Calculations on an O atom (neighbours Ga at 1.80 Å (which has 4 O), Ga at 1.86 Å (5 O)) in a-InGaZnO (In:Ga:Zn = 2:3:1) (undefected host, quenched structure no. 4, broadening width 1 eV, energies corrected to reproduce the experimental peak in ZnO) with r²SCAN with half a core hole (remark: not checked against measurements; a learned potential made the glass) yield an O K-edge XAS peak cross-section (1st of 3 peaks) of 0.91 Mb, an O K-edge absorption cross section at the 2nd of 3 peaks of 0.97 Mb and a maximum cross-section of the 3rd of 3 peaks in the O K-edge absorption spectrum of 0.90 Mb.

Calculations on an O atom (neighbours Zn at 1.94 Å (which has 4 O), Zn at 1.95 Å (4 O), Zn at 2.06 Å (4 O), In at 2.07 Å (5 O)) in amorphous In-Zn mixed oxide with a molar In-to-Zn ratio of 1:2 (undefected host, quenched structure no. 6, broadening width 1 eV, energies corrected to reproduce the experimental peak in ZnO) with r²SCAN with half a core hole (remark: not checked against measurements; a learned potential made the glass) yield an O K-edge XAS peak cross-section (1st of 2 peaks) of 1.17 Mb and an O K-edge absorption cross section at the 2nd of 2 peaks of 0.59 Mb.

Calculations on an O atom (of a hydroxyl; neighbours Ga at 1.89 Å (which has 4 O), Zn at 1.96 Å (4 O); H at 0.988 Å; 0.99 Å from the defect) at interstitial H (charge +1; as a hydroxyl; nearest metals Ga at 2.3 Å, Zn at 2.6 Å, Ga at 2.7 Å, Zn at 2.9 Å and Zn at 3.1 Å) in amorphous Ga-Zn mixed oxide with a molar Ga-to-Zn ratio of 1:5 (spectral broadening 1 eV, measured ZnO peak used as the energy calibration standard) with r²SCAN with a full core hole (remark: not checked against measurements; a learned potential made the glass) yield an O K-edge XANES peak cross-section (only peak) of 1.70 Mb.

Calculations on an O atom (neighbours Ga at 1.83 Å (which has 4 O), Ga at 1.83 Å (4 O), In at 2.28 Å (6 O)) in a-InGaZnO4 at a low density of 5.24 g/cm³ (undefected host, quenched structure no. 7, broadening width 1 eV, energies corrected to reproduce the experimental peak in ZnO) with r²SCAN with half a core hole (remark: not checked against measurements; a learned potential made the glass) yield an O K-edge XAS peak cross-section (1st of 3 peaks) of 0.96 Mb, an O K-edge absorption cross section at the 2nd of 3 peaks of 0.91 Mb and a maximum cross-section of the 3rd of 3 peaks in the O K-edge absorption spectrum of 0.59 Mb.

With r²SCAN with a full core hole, we obtain for an O atom (neighbours Zn at 1.99 Å (which has 4 O), Zn at 2.04 Å (4 O), In at 2.11 Å (4 O), In at 2.23 Å (6 O)) in amorphous In-Ga-Zn oxide (In:Ga:Zn = 2:1:1) (defect-free, quenched sample 8, 1 eV broadening, energy scale calibrated to ZnO's measured peak) (remark: not checked against measurements; a learned potential made the glass) an O K-edge XANES peak cross-section (only peak) of 1.41 Mb.

With LAK with a full core hole on r²SCAN geometries, we obtain for an O atom (neighbours Ga at 1.84 Å (which has 4 O), Ga at 1.85 Å (4 O), Ga at 2.11 Å (6 O); 3.77 Å from the defect) at an O vacancy (charge +2; the missing O was bonded to 3 Ga; nearest metals Ga at 1.6 Å, Ga at 2.5 Å, Ga at 2.7 Å, Ga at 3.2 Å and Ga at 3.3 Å) in amorphous Ga2O3 (a-Ga2O3) (spectral broadening 1 eV, measured ZnO peak used as the energy calibration standard) (remark: not checked against measurements; a learned potential made the glass) an O K-edge XAS peak cross-section (1st of 4 peaks) of 0.85 Mb, an O K-edge absorption cross section at the 2nd of 4 peaks of 1.14 Mb, a maximum cross-section of the 3rd of 4 peaks in the O K-edge absorption spectrum of 0.74 Mb and an O K-edge XAS peak cross-section (peak 4 of 4) of 0.44 Mb.

With r²SCAN with a full core hole, we obtain for an O atom (neighbours Zn at 1.92 Å (which has 4 O), Ga at 1.94 Å (5 O), Zn at 1.96 Å (4 O), Zn at 2.09 Å (4 O)) in a-InGaZnO (In:Ga:Zn = 1:3:6) (undefected host, quenched structure no. 7, broadening width 1 eV, energies corrected to reproduce the experimental peak in ZnO) (remark: not checked against measurements; a learned potential made the glass) an O K-edge XAS peak cross-section (1st of 4 peaks) of 0.91 Mb, an O K-edge absorption cross section at the 2nd of 4 peaks of 0.68 Mb, a maximum cross-section of the 3rd of 4 peaks in the O K-edge absorption spectrum of 0.88 Mb and an O K-edge XAS peak cross-section (peak 4 of 4) of 0.54 Mb.

With LAK with a full core hole on r²SCAN geometries, we obtain for an O atom (neighbours In at 2.05 Å (which has 5 O), In at 2.11 Å (5 O), In at 2.12 Å (6 O)) in a-InGaZnO (In:Ga:Zn = 10:1:1) (undefected host, quenched structure no. 7, broadening width 1 eV, energies corrected to reproduce the experimental peak in ZnO) (remark: not checked against measurements; a learned potential made the glass) an O K-edge XAS peak cross-section (1st of 4 peaks) of 0.90 Mb, an O K-edge absorption cross section at the 2nd of 4 peaks of 0.61 Mb, a maximum cross-section of the 3rd of 4 peaks in the O K-edge absorption spectrum of 0.62 Mb and an O K-edge XAS peak cross-section (peak 4 of 4) of 0.44 Mb.

Calculations on an O atom (neighbours In at 2.12 Å (which has 5 O), In at 2.19 Å (4 O), In at 2.33 Å (5 O), Zn at 2.37 Å (4 O); 2.43 Å from the defect) at an O vacancy (charge +2; the missing O was bonded to 3 In; nearest metals In at 2.3 Å, In at 2.5 Å, In at 2.8 Å, In at 3.2 Å and In at 3.2 Å) in amorphous In-Zn mixed oxide with a molar In-to-Zn ratio of 5:1 (spectral broadening 1 eV, measured ZnO peak used as the energy calibration standard) with r²SCAN with a full core hole (remark: not checked against measurements; a learned potential made the glass) yield an O K-edge XAS peak cross-section (1st of 2 peaks) of 1.28 Mb and an O K-edge absorption cross section at the 2nd of 2 peaks of 0.42 Mb.

With r²SCAN with a full core hole, we obtain for an O atom (neighbours In at 2.04 Å (which has 4 O), In at 2.10 Å (5 O), In at 2.34 Å (5 O), In at 2.47 Å (6 O); 2.39 Å from the defect) at an O vacancy (charge +2; the missing O was bonded to 3 In and 1 Zn; nearest metals In at 2.3 Å, In at 2.3 Å, In at 2.6 Å, Zn at 2.7 Å and In at 3.3 Å) in amorphous In-Zn mixed oxide with a molar In-to-Zn ratio of 2:1 (spectral broadening 1 eV, measured ZnO peak used as the energy calibration standard) (remark: not checked against measurements; a learned potential made the glass; includes a lasting rearrangement of the glass) an O K-edge XAS peak cross-section (1st of 3 peaks) of 1.23 Mb, an O K-edge absorption cross section at the 2nd of 3 peaks of 0.66 Mb and a maximum cross-section of the 3rd of 3 peaks in the O K-edge absorption spectrum of 0.47 Mb.

Calculations on an O atom (neighbours Ga at 1.85 Å (which has 5 O), In at 2.16 Å (6 O), In at 2.23 Å (6 O)) in a-InGaZnO (In:Ga:Zn = 3:2:1) (undefected host, quenched structure no. 3, broadening width 1 eV, energies corrected to reproduce the experimental peak in ZnO) with r²SCAN with half a core hole (remark: not checked against measurements; a learned potential made the glass) yield an O K-edge XAS peak cross-section (1st of 3 peaks) of 0.73 Mb, an O K-edge absorption cross section at the 2nd of 3 peaks of 1.02 Mb and a maximum cross-section of the 3rd of 3 peaks in the O K-edge absorption spectrum of 0.44 Mb.

Calculations on an O atom (neighbours Ga at 1.82 Å (which has 5 O), In at 2.07 Å (5 O), In at 2.08 Å (6 O)) in amorphous In-Ga mixed oxide with a molar In-to-Ga ratio of 1:5 (undefected host, quenched structure no. 5, broadening width 1 eV, energies corrected to reproduce the experimental peak in ZnO) with r²SCAN with half a core hole (remark: not checked against measurements; a learned potential made the glass) yield an O K-edge XAS peak cross-section (1st of 4 peaks) of 0.95 Mb, an O K-edge absorption cross section at the 2nd of 4 peaks of 0.99 Mb, a maximum cross-section of the 3rd of 4 peaks in the O K-edge absorption spectrum of 0.93 Mb and an O K-edge XAS peak cross-section (peak 4 of 4) of 0.44 Mb.